Computed values

A loss peak (mostly the O-H stretch of OH bonded to Si) in the infrared difference spectrum (after less before, reacting groups only, field normal to the surface, 20 cm-1 line width) of the step O-H* + Si(nPr)(OMe)3 → O-Si(nPr)(OMe)2* + MeOH on α-cristobalite SiO2(101) with 4.9 single silanols per nm² (1.6 nm² cell) was studied in r2SCAN+rVV10 (remark: such values missed their lab check in r2SCAN+rVV10; the product may have lower forms), where its harmonic wavenumber equals 3773 cm-1.
The band of the symmetric N-H stretch of hydrogen-bonded NH2 bonded to Si (one mode per cell) at the reacting site before the step N-MoF5* + NH3 → N-MoF4(NH2)* + HF (earlier: MoF6 binds at N-H and loses F as HF; one surface proton had also moved) on β-Si$_3$N$_4$(0001) with NH$_2$ and NH coverages of 6.0 and 6.0 nm⁻² (cell area 1.5 nm²) was studied in r2SCAN+rVV10 (remark: such values missed their lab check in r2SCAN+rVV10), where its harmonic wavenumber equals 3486 cm-1 and its harmonic wavenumber with D in place of H equals 2521 cm-1.
The band of the O-H stretch of weakly hydrogen-bonded OH bonded to two Hf (one mode per cell) at the reacting site after the step O-H* + HfI4 → O-HfI3* + HI on hydroxylated m-HfO$_2$($\bar{1}$11) (2.3 terminal OH and 2.3 μ-OH per nm²) (cell area 1.3 nm²) was studied in DFT (PBEsol) (remark: such values missed their lab check in r2SCAN+rVV10; the product may have lower forms), where its harmonic wavenumber equals 3440 cm-1.
Within r2SCAN+rVV10, the band of the umbrella of SiH3 bonded to Si (2 modes per cell) at the reacting site after the step Si2H6(g) → SiH3* + SiH3* (at the two atoms of one dimer (bare Si and bare Si)) on otherwise hydrogen-saturated 2×1 silicon (001) surface (cell area 2.4 nm²) (remark: the product may have lower forms) is found to have a harmonic wavenumber (intensity-weighted mean) of 857 cm-1 and a harmonic wavenumber with D in place of H of 638 cm-1.
The C$_{Si}$-Ti$_{Si}$ associate in 4H-SiC (4H polytype, charge 0, C1 symmetry, local vibrational mode: the 4th highest of 5 found about its light atoms, mostly of atoms other than the defect's C, in a phonon gap) was studied in r2SCAN meta-GGA (remark: its lab check passed, but had no case like this; the defect has a further local mode, which wasn't calculated), where its harmonic wavenumber equals 683 cm-1, its harmonic wavenumber (¹³C in place of ¹²C at the defect's C) equals 682 cm-1 and its harmonic wavenumber (¹³C in place of ¹²C at a C 1.63 Å from the defect's C) equals 672 cm-1.